Task: estimate the r2SCAN result for MnAlSi (space group I4mm, no. 107).
Answer: average volume per atom 11.9 Å³/atom